HSE run on SrMg2Al2N4 (Cm) finished: calculated smallest direct gap = 3.84 eV, mass per unit volume = 3.70 g/cm^3
HSE run on double perovskite NaBa2IO6 finished: calculated smallest direct gap = 4.56 eV, mass per unit volume = 5.94 g/cm^3